Crystal; Space group; Case; Method; Remark; Result
sphalerite-type cadmium telluride; -; nickel atom occupying a cadmium lattice site, net spin 2 μB at charge 0 and 1 μB at charge -1; HISS; such values missed their lab check; "vertical PL energy, conduction band electron captured by the defect at q = 0 0.51 eV; vertical absorption energy for exciting an electron from the defect at charge -1 to the conduction band 0.85 eV; vertical emission energy for radiative hole capture at charge state -1 1.00 eV; vertical excitation energy from the VBM to the defect level, initial charge state 0 1.34 eV"
Ru2Al3; I4/mmm; Co migration by the vacancy mechanism, on Ru's site, paired with a vacancy of Ru; RPBE on r2SCAN geometries; not checked against measurements; solute–vacancy binding energy (positive = attractive) 0.09 eV
cubic BAs; F-43m; interstitial H, net spin 1 μB at charge 0 and 0 μB at charge -1, in a metastable form at charge 0; HISS; this method missed its lab check; "E(-/0) - E_VBM 0.78 eV; E_CBM - E(-/0) 1.37 eV"
unfunctionalized GaN(10-10); -; ordered monolayer of the amine C18H39N (R-NH2 → RNH2*, R = octadecyl), 3.04 molecules per nm², 1 per cell; r2SCAN+rVV10 on rev-vdW-DF2 geometries; "this kind of calculation missed its lab check; such changes were mostly too negative; protons moved, so the layer isn't quite the equation's product"; coating-induced work function change Δφ from the vacuum level shift under flat-band conditions -0.74 eV
Ga vacancy with added H near the interface of Al2O3 on GaN(0001); -; 0.8 Å into the GaN from interface 1, the Ga face, (0001), of GaN against Al2O3; HSE; "one site in one model; this method missed its lab check"; isotropic hyperfine coupling constant A_iso of the 14N nucleus with the most spin density, charge state +1 36.6 MHz
parallel bilayer of GaSe-type AlS on GaS in AbbA BccB stacking; -; sites lettered from the bottom, anions in capitals, strained to a common lattice; optB86b-vdW; not checked against measurements; "distance from the top atomic plane of the lower layer to the bottom atomic plane of the upper layer 3.155 Å; potential step (top vacuum minus bottom vacuum) 24.5 mV; wavenumber of the rigid-layer shear mode 18.3 cm⁻¹; rigid-layer breathing mode frequency 35.9 cm⁻¹"
a regular Ge-Ge bond with added 2 F near the interface of nitrided GeO2 on Ge(001); -; 1.1 Å into the Ge from interface 2; HISS; "one site in one model; a metastable level in HSE06; includes a wider rearrangement of the stack; the same calculation in HSE06 missed its lab check"; +2/+1 CTL with respect to the VBM of Ge 0.62 eV
substitutional Zn on an Hf site near the amorphous HfO2/amorphous InGaZn4O7 interface; -; 1.0 Å into the amorphous HfO2 from interface 2, at a site bonded to 7 O; HSE; "one site in one model; a metastable level; includes a wider rearrangement of the stack; involves a charge at which the stack's own anions bond to each other; this method missed its lab check; includes rebonding"; "ε_vert(+1→0) − E_VBM(a-InGaZn4O7) 2.96 eV; E_relax after vertical transition (+1 → 0) 1.60 eV; offset ΔQ of the potential energy minima in the configuration coordinate diagram, +1/0 10.9 amu^½ Å"
one C atom on free-standing graphene with an N-substituted divacancy (4 rim atoms replaced); -; at the transition state for passing through; r2SCAN+rVV10; changing places with one of the sheet's atoms may be far easier; "distance from the midplane of the sheet 0.01 Å; q_Bader(C) 1.00 e; atomic magnetic moment of C, integrated over the PAW sphere 0.00 μB; minimum C(guest)–N(sheet) distance 1.37 Å; maximum displacement d_max of any atom in the sheet 0.19 Å; strain energy of the sheet 1.11 eV"
InGaZnO4; P2/m; W on Ga's site, Ga and Zn ordered in rows, charge +2, spin 1/2, about Cs symmetry, nucleus: In with 6 O at 2.12 to 2.29 Å, 3.69 Å from the atom with the most spin, mean of 2 alike; DD-PBE0 on HSE06 geometries; "sensitive to the k-mesh; the sign means little, as η is near 1"; ¹¹⁵In nuclear quadrupole coupling constant 171 MHz
ruthenium; P6_3/mmc; Cl-H complex (off-center substitutional Cl at the Ru site, interstitial H), 96-site supercell, 2.13 Å apart, sharing no host neighbours, Cl beside 3 Ru, H beside 3 Ru; PBEsol on rescaled r2SCAN geometries; "not checked against measurements; may include binding to the vacancy beside Cl"; pair binding energy (positive when binding is favorable) 0.179 eV
baddeleyite (zirconia); -; complex of a strontium atom occupying a zirconium lattice site and a tantalum atom occupying a zirconium lattice site, charge -2, spin 1/2, about C1 symmetry, nucleus: Ta with 7 O at 1.95 to 2.27 Å, part of the defect and with the most spin; HSE; "transition-metal guests' couplings missed their lab check; much of the isotropic part may be the PAW potential's error; the PAW potential made test molecules' isotropic parts too large; the orbital term is left out, and may be large; the isotropic part lacks core polarization; in a test radical the isotropic part was over 25% off the all-electron value"; "¹⁸¹Ta principal hyperfine constant of smallest magnitude -336 MHz; tantalum-181 hyperfine A-tensor principal value of intermediate magnitude -395 MHz; tantalum-181 principal hyperfine parameter of greatest magnitude -567 MHz"
2H-MoTe2:Br (P63/mmc, [Br] = 5.4×10²⁰ cm⁻³, 2.08% of Te sites); -; bulk layered crystal, periodic array of neutral dopants, at the undoped r2SCAN+rVV10 lattice, site symmetry m, no spin-orbit coupling; r2SCAN on r2SCAN+rVV10 geometries; "not checked against measurements; another form is close in energy, and other methods may prefer it"; "energy of the lowest minority-spin VBM-derived level relative to the undoped VBM -0.047 eV; spectral weight of the lowest sublevel of the split VB edge for minority spin 32 %; shift of the second-lowest minority-spin VBM-derived level upon doping 0.022 eV; share of the valence-band-edge spectral weight in its second-lowest split component (minority spin) 64 %"
V_O–H complex near the a-ZrO2/a-Al2O3 interface; -; 1.9 Å into the amorphous Al2O3 from interface 1; r²SCAN; "one site in one model; a lower structure may be missing; the passivant doesn't stay bonded at the defect; includes a wider rearrangement of the stack; not checked against measurements"; "detachment energy of hydrogen as a free atom when the Fermi level lies at the valence band edge of amorphous ZrO2 4.37 eV; detachment energy of hydrogen as a free atom when the Fermi level lies at midgap of amorphous ZrO2 2.37 eV"
amorphous In-Ga-Zn-O (In:Ga:Zn = 1:3:2); -; "Ga atom (bonded to 4 O; 3.44 Å from the defect) at interstitial H (charge +1; as a hydroxyl; nearest metals Ga at 2.4 Å, In at 2.5 Å, In at 2.5 Å, Zn at 2.7 Å and Ga at 2.9 Å)"; r²SCAN; "not checked against measurements; a learned potential made the glass; without the cell's charged background, about 0.2 eV higher per unit of positive charge; with the core hole its sign may differ"; "initial-state Ga 1s binding energy relative to the average for gallium in the defect-free film 0.30 eV; initial-state chemical shift of the Ga 1s XPS binding energy from the same atom's defect-free value 0.09 eV"
2H-tungsten diselenide; P6_3/mmc; complex of an oxygen atom occupying a selenium lattice site and a phosphorus atom occupying a selenium lattice site, 2H polytype, at the measured lattice, charge 0, C1 symmetry, local vibrational mode: the highest of 7; HSE; -; vibrational frequency in the harmonic approximation 533 cm⁻¹